* H-Ge(100) surface (2×1, 1 H on each dimer atom), etch step (*Ge)2(*GeH)Ge• + CF4(g) → (*Ge)2(*GeH)GeF + CF3(g) (the dangling bond taking F from CF4), 1.28 nm² slab model: HSE06-D3(BJ)//r2SCAN+rVV10 (remark: this method missed its lab check on barriers; semilocal DFT tends to lower or remove radicals' barriers) forward barrier from the adsorbed state 1.78 eV, transition-state energy relative to the separated reactants 1.62 eV, E(TS) − E(adsorbed products) 0.98 eV, effective barrier (largest energy rise from an earlier to a later state along the pathway, including desorption) 1.78 eV
* low-cristobalite SiO2(101) with 4.9 OCH3 per square nanometre, etch step (*O)3Si(OCH3) + HCl(g) → (*O)2SiCl(OCH3) + *OH (HCl breaking the Si-O back bond), 1.63 nm² slab model: r2SCAN+rVV10 (remark: this method missed its lab check on barriers) forward barrier from the adsorbed state 1.50 eV, transition-state energy relative to the separated reactants 1.11 eV, activation energy of the reverse reaction 0.10 eV, overall forward barrier (maximum energy rise between any two states in reaction order) 1.50 eV
* NH2/NH-terminated β-Si3N4(0001) (6.0 NH2/nm², 6.0 NH/nm²), etch step (*N)2(*NH)SiCl + H2O(g) → (*N)2(*NH)Si(OH) + HCl(g) (H2O replacing Cl), 1.50 nm² slab model: r2SCAN+rVV10 (remark: this method missed its lab check on barriers; the saddle may be that of another motion) forward barrier from the adsorbed state 1.63 eV, transition-state energy relative to the separated reactants 1.19 eV, E(TS) − E(adsorbed products) 1.48 eV
* Si(111), with one CH3 on each top Si atom, etch step (*Si)3Si(CH3) + HCl(g) → (*Si)3SiCl + CH4(g) (HCl replacing CH3), 1.15 nm² cell: rev-vdW-DF2//r2SCAN+rVV10 (remark: r2SCAN+rVV10 missed its lab check on barriers; a lower path may exist) forward barrier from the adsorbed state 2.02 eV, transition-state energy relative to the separated reactants 1.89 eV, E(TS) − E(adsorbed products) 3.27 eV, effective barrier (largest energy rise from an earlier to a later state along the pathway, including desorption) 2.02 eV